| crystal | space group | case | method | remark | result |
|---|---|---|---|---|---|
| wurtzite GaN | P63mc | N on Ga's site, charge +2, Cs symmetry, local vibrational mode: the highest of 7, mainly a stretch of N-N | DFT-r2SCAN | - | share of the mode's kinetic energy (on the defect's N) 0.61; share of the mode's kinetic energy (on an N 1.30 Å from the defect's N) 0.35; angle of the motion from the c axis (for the defect's N) 14 degrees |
| amorphous Ga2O3 | - | Ga atom (bonded to 4 O at 1.83 to 1.86 Å), defect-free, quenched sample 3 | HSE06 on r2SCAN geometries | such values missed their lab check; a learned potential made the glass | quadrupole coupling C_Q of ⁷¹Ga 28.5 MHz |
| TiCl(OH)⁻ formation through loss of neutral OH in DEA to gaseous TiCl(OH)$_{2}$ | - | - | r2SCAN-D4//ωB97X-D3(BJ) | not checked against measurements | thermochemical threshold energy at 0 K 4.39 eV |
| H-covered 4H-SiC(000-1) with bilayer steps | - | reaction SiHCl(g) + H* → SiH2Cl* (insertion in a surface bond) at a surface Si atom at a step's edge, 2.62 nm² cell | r2SCAN+rVV10 | - | length of the new Si-Si bond in the product 2.39 Å; length of the new Si-H bond in the product 1.48 Å |